DFT results

crystal; symmetry; case; theory; remark; result
Si(001) 2x1 (rest of the surface covered with H); -; reaction GeH3Cl(g) → GeH3* + Cl* (dissociative adsorption) at the two atoms of one dimer (bare Si and bare Si), 2.36 nm² cell; r2SCAN+rVV10; -; "out-of-plane dipole moment change per cell from the starting surface to the transition state (outward positive) 0.50 e Å; net charge on the reacting Ge atom from Hirshfeld population analysis of the transition state 0.32 e; net charge on the reacting Cl atom from Hirshfeld population analysis of the transition state 0.01 e; change in the cell's outward dipole (with the products adsorbed, from the surface before the step) -0.05 e Å"
α-Al2O3; -; nearest-neighbor Va(O)–H(i) pair, charge -3, C1 symmetry, local vibrational mode: the 2nd highest of 3; DFT (r2SCAN); -; "deuterium isotopic shift Δν in the harmonic approximation (D substituted for the defect H) -421.1 1/cm; ν(H)/ν(D) (harmonic, H → D at the defect) 1.381"
NbSi2; P6222; off-center B on Nb's site; r2SCAN + defect scattering theory; not checked against measurements; "orientationally averaged specific residual resistivity (dilute limit) 63.9 μΩ cm per at.%; a-axis residual resistivity per atomic percent in the dilute limit 77.9 μΩ cm per at.%; Δρ0,c per at.% in the dilute limit 36.1 μΩ cm per at.%"
reaction H2O + Si(OH)3(CH2SiH3) → SiH3(CH3) + Si(OH)4 in aqueous solution; -; undissociated molecules at 1 mol/L in pure water, no explicit solvent; ωB97M-V/C-PCM//B3LYP-D4; checked against only a few measurements; Gibbs free energy of reaction at 25 °C -101.7 kJ/mol
a-InGaZnO4 at a low density of 5.53 g/cm³; -; Zn atom (bonded to 4 O at 1.96 to 2.10 Å), defect-free, quenched sample 2; DFT (r2SCAN); "such values missed their lab check; a learned potential made the glass"; "C_Q(⁶⁷Zn) -21.1 MHz; quadrupole asymmetry parameter η 0.88"
clean Mo(110); -; inhibitor layer of pinacolborane (bound by HBpin → BC6H12O2* + ½ H2), 1.54 nm² cell; optB88-vdW//r2SCAN+rVV10; "r2SCAN+rVV10 missed its lab check on layers' densities and losses; this form may be reached only by further steps"; "ΔE per molecule added, θ = 0 → 0.7 nm⁻² -1.80 eV; ΔE per molecule added, θ = 0.7 → 1.3 nm⁻² -1.89 eV; ΔE per molecule added, θ = 1.3 → 2 nm⁻² -1.71 eV; ΔE per molecule added, θ = 2 → 2.6 nm⁻² -1.91 eV"
Ru_i in amorphous Ru50Ti50; -; relaxed from the largest voids, mean over sites; DFT (r2SCAN); "this method missed its lab check; a learned potential made the glass; some hops don't start from their lowest state; the glass settled further at some sites; some hops end in hardly any well; single hops understate the barrier to diffusion"; lowest hopping barrier (single jump) 1.03 eV
tetragonal (P42/nmc) ZrO2 with Y on 12.5% of the cation sites and compensating vacancies on 3.12% of the O sites, with the dopants clustered on neighbouring sites; -; stress-free, Zr28Y4O62 cell; r2SCAN+rVV10; not checked against measurements; computed Eg (counting any defect levels) 4.18 eV
solid Ru(C5Me5)(C6H9O) (C6H9O has SMILES C=C(C)C=C(C)[O-]); -; molecular crystal, space group P212121, 4 formula units per primitive cell; PBE0-D4//rev-vdW-DF2; the same calculation in rev-vdW-DF2 missed its lab check on differences between like compounds; "energy of sublimation in the static-lattice approximation 98.2 kJ/mol; approximate solid-to-gas enthalpy change at 298 K (static energy change − 2RT) 93.2 kJ/mol; D4 dispersion contribution to the static sublimation energy 103.4 kJ/mol"
α-quartz SiO2; P3221; Sn on Si's site next to a vacancy of O, charge -1, spin 1/2, about C1 symmetry, nucleus: O with 2 Si at 1.60 to 1.64 Å, 3.5 Å from the atom with the most spin; DD-PBE0 on HSE06 geometries; -; "isotropic hyperfine parameter a for ¹⁷O -30.5 MHz; anisotropic part b of the ¹⁷O hyperfine interaction (A∥ = a_iso + 2b) -2.11 MHz; quadrupolar coupling constant χ of oxygen-17 -5.51 MHz; net spin within the atom's Voronoi cell 0.013 electrons"
monoclinic (P21/c) ZrO2 with uncompensated vacancies on 3.12% of the O sites; -; clamped to the polar phase's (111) plane at 0% biaxial strain, in its own lowest orientation, Zr32O62 cell; r2SCAN+rVV10; the monoclinic phase is strongly distorted; "effective coordination number of Zr 6.1; d_mean(Zr), bond length 2.133 Å; effective coordination number of O 3.2; d_mean(O), bond length 2.136 Å"
amorphous ternary oxide containing gallium and zinc in a mole ratio of 2 to 1; -; "O atom (bonded to 3 Ga; 3.19 Å from the defect) at interstitial H (charge -1; as a hydroxyl; nearest metals Ga at 2.5 Å, Ga at 2.5 Å, Zn at 2.9 Å, Ga at 3.0 Å and Ga at 3.2 Å)"; DFT (r2SCAN); "not checked against measurements; a learned potential made the glass; metals trap two of the electrons, and in HSE06 such forms are almost never as stable as charge +1; includes a lasting rearrangement of the glass; without the cell's charged background, about 0.2 eV higher per unit of positive charge; with the core hole its sign may differ"; "O 1s XPS binding energy shift (initial-state approximation) referenced to the mean of all O sites in the defect-free film 0.17 eV; initial-state O 1s core-level shift (CLS) from the same atom's binding energy in the pristine structure 0.10 eV"
gaseous SiF3(Me-amd); -; Me-amd: N,N'-dimethylacetamidinato; PBE0-D3(BJ); -; "shortest Si-F bond length (center to ligand) 1.597 Å; longest Si–F distance from central atom to ligand 1.618 Å; shortest Si-N bond length (center to ligand) 1.788 Å; longest Si–N distance from central atom to ligand 1.984 Å; partial charge on the central Si from IAO population analysis 1.92 e; central-atom Si charge from Bader charge analysis 3.29 e"
tetragonal (P42/nmc) ZrO2 with Sr on 9.38% of the cation sites and compensating vacancies on 4.69% of the O sites; -; stress-free, one quasi-random Zr29Sr3O61 cell; r2SCAN+rVV10; "the tetragonal cell is distorted, and is tetragonal only on average; nearer to cubic than to tetragonal"; "effective coordination number of Sr 7.0; d_mean(Sr), bond length 2.478 Å; effective coordination number of Zr 6.7; d_mean(Zr), bond length 2.151 Å; effective coordination number of O 3.4; d_mean(O), bond length 2.162 Å"
β-ZrF4 (-111) surface; -; reaction Zr(acac)* + F* + Sn(acac)2(g) → Zr(acac)2* + SnF(acac)(g) at a top Zr atom (originally bonded to 6 F), 1.80 nm² cell; r2SCAN+rVV10; not checked against measurements; reaction energy for uptake of the ligand -0.22 eV
RuSb; Pnma, #62; r2SCAN structure, axes b < a < c; PBEsol + Boltzmann transport with a constant relaxation time; "the same calculation in r2SCAN missed its lab check on Hall coefficients for a constant mean free path; a component's sign depends on the scattering that is assumed"; "ordinary low-field Hall coefficient RH for B ∥ a at 295 K (negative for electrons) 2.44 ×10⁻¹⁰ m³/C; ordinary RH at 295 K (H ∥ b, low-field limit, negative if electron-like) -3.28 ×10⁻¹⁰ m³/C; ordinary weak-field Hall coefficient at 295 K with the field along the c axis (negative for electron-like carriers) 0.888 ×10⁻¹⁰ m³/C; direction-averaged ordinary low-field Hall coefficient RH at 295 K (negative for electrons) 0.015 ×10⁻¹⁰ m³/C"
Cu_i in amorphous GeSe; -; charge 0, mean over cells' lowest sites; r2SCAN+rVV10 on r2SCAN geometries; "not checked against measurements; a learned potential made the glass; charge or spin leaves the guest in some cells; an electronic state is unsure"; "dissolution energy relative to bulk Cu 0.11 eV; solution energy relative to a free Cu atom -4.02 eV"
one Ti atom on free-standing graphene with a single C vacancy; -; where it lands, in a periodic sheet of 71 atoms; r2SCAN+rVV10; -; E_vac − EF on the atom's side 3.50 eV
the reaction SiHF* → SiH* + F* on Si-terminated C54-TiSi2(111) precovered with 17.6 Si per nm²; -; 1.36 nm² cell; harmonic transition-state theory on RPBE//rev-vdW-DF2; "the surface itself rearranges; the layer rearranges into a lower form than its reference; the layer has a lower arrangement that the search missed; the search may have missed a lower arrangement of the layer"; "base-10 logarithm of the forward reaction rate constant in s⁻¹ at 200 °C -2.7; base-10 logarithm of the forward reaction rate constant in s⁻¹ at 300 °C 0.0; base-10 logarithm of the forward reaction rate constant in s⁻¹ at 400 °C 1.9"
SiO2 on strained Si0.75Ge0.25(001), lattice-matched in-plane to Si; -; Si dangling bond (backed by two Si and one Ge, a centre of the Pb family) near the interface, 0.9 Å into the Si0.75Ge0.25 from interface 1, total charge -1, reaction: Si-H + H in a bond of the channel → bare Si + H2; HISS; "one path at one site in one model; the bonds that change differ from those named; the same calculation in HSE06 missed its lab check"; ETS − EIS 1.12 eV
shorted ZrO2 FeCAP (Pca21 phase, (001) orientation) with CoAl(110) on both sides; -; 8 cation planes thick, CsCl-type CoAl strained to fit the film, abrupt single-domain model, polarization counted from cubic fluorite; r2SCAN+rVV10; not checked against measurements; average out-of-plane polar cation–anion displacement in the bulk 0.29 Å
a free-standing (111) film of 8 cation layers cut from non-polar orthorhombic (Pbcn) HfO2; -; indexed on a 4.9 × 5.7 × 5.2 Å cell, bare; r2SCAN+rVV10; this method missed its lab check; "cation layer 1–2 spacing change vs. bulk (layer 1 at surface, avg. of both sides) -0.2 %; cation layer 2–3 spacing change vs. bulk (layer 1 at surface, avg. of both sides) 0.2 %; cation layer 3–4 spacing change vs. bulk (layer 1 at surface, avg. of both sides) 0.0 %; cation layer 4–5 spacing change vs. bulk (layer 1 at surface, avg. of both sides) 0.1 %"
gaseous RhI; -; name: rhodium monoiodide; binary-encounter-Bethe (BEB) theory on Hartree-Fock orbitals with an ωB97M-V threshold; "not checked against measurements; its ionization threshold is unsure; Hartree-Fock's electronic state may differ from DFT's"; "kiz (Maxwellian, Te = 2 eV) 1.2e-15 m³/s; kiz (Maxwellian, Te = 3 eV) 6.8e-15 m³/s; kiz (Maxwellian, Te = 5 eV) 3.1e-14 m³/s; kiz (Maxwellian, Te = 10 eV) 1.2e-13 m³/s"
extra In atom in OSG (SiCOH) with a CH3:Si ratio of 1:3; -; mean over cells' lowest sites; PBEsol on r2SCAN geometries; "not checked against measurements; the glass is a bond-switching model; inside a band"; (+1/+2) double donor level above the valence band -0.56 eV
perovskite SrTiO3 with 4 Ca for Sr in 8 formula units; -; one quasi-random cell, stress-free, space group Pmm2, pseudocubic axes a ≤ b ≤ c, single domain at 0 K and fixed strain; r2SCAN+rVV10 with PBEsol's Born charges and ε∞; "this method missed its lab check; the perovskite cell's tilts and polarity may come from its cation order; the cell is polar, so this may be a frozen ferroelectric's response; omits the quantum motion that keeps real SrTiO3 non-polar"; "effective k value along b over ±1 MV/cm 167; P_ind along b at 1 MV/cm 14.70 μC cm⁻²; energy storage density at 1 MV/cm along b 6.21 J/cm³"
gas-phase reaction Al(NEt2)3 + H2O → Al(NEt2)2(OH) + HNEt2; -; -; transition-state theory on PBE0-D3(BJ); "not checked against measurements; the saddle lies below the separated products; the reactants first form a complex; the barrier from the reactants' complex may be much higher; at the collision or kT/h limit"; log10 of the pseudo-first-order rate coefficient (s⁻¹) at 300 °C under 100 Pa of the co-reactant 6.9
Si0.5Ge0.5(100) (2×1) reconstruction with one F on each atom of the dimers; -; etch step (*Ge)2(*SiF)GeF + HF(g) → (*Ge)2GeF2 + *SiHF (HF breaking the Ge-Si dimer bond), 1.22 nm² cell; RPBE//r2SCAN+rVV10; "not checked against measurements; one random arrangement of the alloy"; "E_ads before reaction (negative = bound) -0.01 eV; reaction energy from the separated reactants to the product -0.21 eV"
SO2 adsorbed on hydroxylated anatase TiO2(001), with 4.7 terminal OH per nm²; -; coverage 0.78 per nm², intact; HSE06-D3//r2SCAN+rVV10; "not checked against measurements; the real surface's reconstruction is left out"; adsorption energy (negative if bound) -0.55 eV
a-MoO3 with 4.1 OH/nm² (Mo native oxide model); -; "tricarbonyl(trimethylenemethane)ruthenium adsorbed on a full inhibitor layer of (dimethylamino)trimethylsilane (bound by SiMe3(NMe2) + H* → SiC3H9* + C2H7N; 2.7 per nm²), less one molecule per cell,, 1.46 nm² cell"; r2SCAN+rVV10; "a structure isn't fully relaxed; one patch of a glass that a learned potential made"; "shortest adsorbate–surface O–Mo distance (O of the adsorbate, Mo of the surface) 3.18 Å; z(Ru, precursor) − z(top heavy atom, undisturbed layer) -1.4 Å; total Bader charge of the adsorbed molecule 0.01 e"
amorphous In-Ga-Zn oxide (In:Ga:Zn = 2:1:3); -; "O atom (bonded to 1 In and 3 Zn; 3.30 Å from the defect) at an O vacancy holding two H (charge 0; as two H on metals; the missing O was bonded to 1 In and 2 Zn; nearest metals Zn at 2.2 Å, In at 2.2 Å, Zn at 2.4 Å, In at 2.9 Å and Zn at 3.2 Å)"; LAK on r2SCAN geometries; "such values missed their lab check; a learned potential made the glass"; nuclear quadrupole coupling constant C_Q of ¹⁷O 2.96 MHz
the reaction NH* → H* + N* on Rh(211); -; -; RPBE//rev-vdW-DF2; not checked against measurements; reaction energy with each species adsorbed separately -0.10 eV
the reaction CC(CF3)O* → CF3CO* + C* on Ir(211); -; -; rev-vdW-DF2; -; "dTS(C–C) of the breaking bond 2.24 Å; TS imaginary mode frequency with a frozen slab (absolute value) 290 1/cm; Q_ads^TS (Bader, net) -0.87 e; zero-point energy contribution to the forward activation barrier -0.05 eV"